First-principles data

We ran DFT-PBEsol on substitutional Mn on the Cu site (site 2 of 2) in Cu₃PSe₄ [Pmn2₁, No. 31] (on 1 of 12 sublattice sites) (remark: doubtful: the moment doesn't fit the electron count, so bands are partly filled on this k-mesh) and found that its computed highest occupied to lowest unoccupied eigenvalue gap is 0.000 eV.
We ran r²SCAN+rVV10 on a neutral vacancy on the Nb sublattice in TiNbCo₄Al₂ [P4̄m2, No. 115] (32-atom supercell, elemental reference states) (remark: doubtful) and found that its formation energy is 1.36 eV.